formula	space group	functional	bulk modulus B_0 [GPa]
Ti₄SiB₇	Pmmm	GGA-PBEsol	242